Computed values

hexagonal Rb3Sb (space group P6_3/mmc, No. 194) was studied in HSEsol, where its heat of formation equals -0.42 eV per atom.

TlNi2Se2 (space group I4/mmm) was studied in DFT-PBE, where its heat of formation equals -0.26 eV per atom.